DFT results

At the r2SCAN+U level, MoScSr$_{4}$O$_{8}$ (P2/m, monoclinic) shows a NN Mo–O separation of 1.93 Å, a NN Sc–O separation of 2.06 Å and a NN Sr–O separation of 2.39 Å.

According to r2SCAN meta-GGA, Ba$_{2}$SiO$_{4}$ (Pnma, orthorhombic) has a NN Si–O separation of 1.63 Å and a NN Ba–O separation of 2.61 Å.

According to r2SCAN meta-GGA, CuGdOSe (P4/nmm, tetragonal) has a NN Gd–O separation of 2.27 Å and a NN Cu–Se separation of 2.50 Å.

At the r2SCAN+U level, YCrB$_{2}$O$_{6}$ (R-3, rhombohedral) shows a NN B–O separation of 1.38 Å, a NN Cr–O separation of 2.00 Å and a NN Y–O separation of 2.29 Å.

According to r2SCAN meta-GGA, SrHfSi3O9 (P-6c2) has a NN Si–O separation of 1.61 Å, a NN Hf–O separation of 2.08 Å and a NN Sr–O separation of 2.64 Å.

According to r2SCAN+rVV10, ScTlSe$_{2}$ (R-3m, rhombohedral) has a NN Sc–Se separation of 2.72 Å and a NN Tl–Se separation of 3.25 Å.

According to r2SCAN meta-GGA, Cd$_{2}$OTe (I-42d, tetragonal) has a NN Cd–O separation of 2.22 Å and a NN Cd–Te separation of 2.84 Å.

According to r2SCAN+rVV10, AlBa$_{2}$LiS$_{4}$ (P2$_{1}$/m, monoclinic) has a NN Al–S separation of 2.24 Å, a NN Li–S separation of 2.37 Å and a NN Ba–S separation of 3.15 Å.